| Compound | Case | Method | Surface-normal dipole of the simulation cell at the TS minus that of the surface before reaction (positive outwards) [e Å] | Hirshfeld charge at the TS geometry of the Si atom taking part in the reaction [e] | Hirshfeld charge at the TS geometry of the H atom taking part in the reaction [e] | Hirshfeld charge at the TS geometry of the Sn atom taking part in the reaction [e] | Change in the cell's outward dipole (with the products adsorbed, from the surface before the step) [e Å] |
|---|---|---|---|---|---|---|---|
| H/Si(001)-(2×1) surface | reaction SnCl2(g) + H* → SnHCl2* (insertion in a surface bond) at a surface Si atom, cell area 2.36 nm² | r2SCAN+rVV10 | -0.41 | 0.06 | -0.11 | 0.32 | -0.46 |